First-principles data

Compound & Case & Method & Closest nonbonded contact between adsorbate O and surface F [Å] & Maximum adsorption-induced C–O bond length change [Å] & Maximum adsorption-induced S–C bond length change [Å] \\
\hline
COS on fluorinated alpha-Al$_{2}$O$_{3}$(0001) with 15.3 bridge-bonded F per nm² & coverage 0.73 per nm², intact & r²SCAN+rVV10 & 2.97 & 0.000 & 0.000 \\